Task: estimate the r2SCAN+rVV10 result for the reaction BuSH → SBu* + H* (by S-H scission, opening one of the surface's Si-O bonds; BuSH = butanethiol) on amorphous SiO2 with 4.1×10¹⁴ OH/cm² (surface cell area 1.45 nm²) (remark: one patch of a glass that a learned potential made; the slab has a lower form).
Answer: H-O distance at the transition state (a bond that the reaction forms) 1.32 Å, S-Si distance at the transition state (a bond that the reaction forms) 2.30 Å, S-H distance at the transition state (a bond that the reaction breaks) 1.53 Å, O-Si distance at the transition state (a bond that the reaction breaks) 1.89 Å and lower bound on the transition state's imaginary frequency 1027 cm-1

Task: estimate the r2SCAN+rVV10 result for the reaction CHO2* + H2 → HCOOH + H* at a full inhibitor layer of HCOOH (bound by HCOOH + OH* → CHO2* + H2O; 4.5 per nm²) on amorphous Al2O3 with 7.2 OH per nm² (1.11 nm² cell) (remark: one patch of a glass that a learned potential made; the slab has a lower form).
Answer: H-O distance at the transition state (a bond that the reaction forms) 1.42 Å, H-Al distance at the transition state (a bond that the reaction forms) 1.75 Å, H-H distance at the transition state (a bond that the reaction breaks) 0.87 Å, O-Al distance at the transition state (a bond that the reaction breaks, shorter of two) 2.93 Å, O-Al distance at the transition state (a bond that the reaction breaks, longer of two) 3.27 Å and lower bound on the transition state's imaginary frequency 311 cm-1

Task: estimate the r2SCAN+rVV10 result for the reaction OH* + BuSH → SBu* + H2O (BuSH = butanethiol) on amorphous InGaZnO4 with 6.9×10¹⁴ OH/cm² (surface cell area 1.16 nm²) (remark: one patch of a glass that a learned potential made; the slab has a lower form).
Answer: H-O distance at the transition state (a bond that the reaction forms) 1.18 Å, Ga-S distance at the transition state (a bond that the reaction forms) 2.49 Å, S-H distance at the transition state (a bond that the reaction breaks) 1.70 Å, Ga-O distance at the transition state (a bond that the reaction breaks) 1.87 Å, lower bound on the transition state's imaginary frequency 466 cm-1 and zero-point correction to the transition-state energy (relative to the separated reactants) -0.03 eV

Q: What does r2SCAN+rVV10 give for the reaction C5H7O2* + H* → Hacac at a full inhibitor layer of acetylacetone (enol) (bound by Hacac + OH* → C5H7O2* + H2O; 2.8 per nm²) on Cu2O(100) model of the Cu native oxide, with 5.6 bridging OH sites per nm² (surface cell area 1.43 nm²) (remark: the saddle may be that of another motion)?
A: The H-O distance at the transition state (a bond that the reaction forms) is 0.98 Å, the O-H distance at the transition state (a bond that the reaction breaks) is 2.68 Å, the O-Cu distance at the transition state (a bond that the reaction breaks, shortest of 3) is 1.94 Å, the O-Cu distance at the transition state (a bond that the reaction breaks, longest of 3) is 3.14 Å, the lower bound on the transition state's imaginary frequency is 87 cm-1 and the zero-point correction to the activation barrier is -0.03 eV.